Computed values

| Crystal | Space group | Case | Functional | Remark | Smallest-magnitude principal component of A(²⁷Al) [MHz] | Principal ²⁷Al hyperfine coupling of second-largest magnitude [MHz] | Principal ²⁷Al hyperfine coupling of largest magnitude [MHz] |
|---|---|---|---|---|---|---|---|
| aluminium nitride (AlN) | - | N-site Cl, charge +1, spin 1/2, about Cs symmetry, nucleus: Al with 4 N at 1.90 to 1.93 Å and 1 Al at 2.59 Å, 2.59 Å from the atom with the most spin, mean of 2 alike | HSE06 | the isotropic part lacks core polarization | -3.81 | -3.94 | 23.8 |
| α-Al2O3 | R-3c | C on O's site next to N on O's site, charge +2, spin 1/2, about C1 symmetry, nucleus: Al with 5 O at 1.84 to 1.99 Å and 1 C at 2.15 Å, 2.15 Å from the atom with the most spin | HSE06 | the isotropic part lacks core polarization | 25.4 | 25.5 | 45.1 |